Simulation summary

At the r²SCAN level, Zn6RhCa2 (P-3m1) shows a Ca 3d contribution to N(EF) in states per eV per Ca atom of 0.43, a Rh 4d contribution to N(EF) in states per eV per Rh atom of 0.44 and a Zn 3d contribution to N(EF) in states per eV per Zn atom of 0.008.

At the r2SCAN+rVV10 shifted to the HSE06 gap level, CeS2I2 (P-1) shows a refractive index n (λ → ∞) of 2.45, a high-frequency dielectric constant of 6.02, a RI at 589 nm of 2.95, a double refraction at long wavelengths of 0.147, a birefringence at a wavelength of 589 nm of 0.611 and a direct optical absorption onset E_onset at 1 μm⁻¹ of 1.82 eV.

At the r²SCAN level, AgMgSc2 (P4/mmm) shows a Mg quadrupolar coupling magnitude of 4.26 MHz, a highest NQR transition frequency for Mg of 1.28 MHz, a Vzz at the Ag nucleus of 6.29 ×10²¹ V/m² and a ηQ(Ag) of 0.00.

According to r²SCAN, Au3Y2La (P4/mmm) has an Im ε_inter at ħω = 0.5 eV of 66, an Im ε_inter at ħω = 0.75 eV of 47, an Im ε_inter at ħω = 1 eV of 34, an Im ε_inter at ħω = 1.25 eV of 17, an Im ε_inter at ħω = 1.5 eV of 11 and an Im ε_inter at ħω = 2 eV of 10.

According to r²SCAN, CrPd14Ge (P4/mmm) has an average net Bader charge per Cr atom of 1.05 e, an average net Bader charge per Pd atom of -0.11 e and an average net Bader charge per Ge atom of 0.52 e.

At the r²SCAN level, Ag8Ba2S7 (Pmn21) shows a nearest-neighbour S–S distance of 2.15 angstrom, a distance between the nearest silver and sulfur atoms of 2.44 angstrom and a distance between the nearest barium and sulfur atoms of 3.17 angstrom.

At the r²SCAN level, Mg3HfRh4 (P4/mmm) shows a N(EF) including spin-orbit coupling of 0.36 per eV per atom and a cohesive energy Ec including the spin-orbit interaction of 4.76 eV/atom.

According to r²SCAN, Pt3NbLa2Si4 (P-4m2) has a Fermi-level density of states of 0.37 per eV per atom.